Task: estimate the r2SCAN result for NaLiAl2Te4 (Pc).
Answer: compression modulus 28 GPa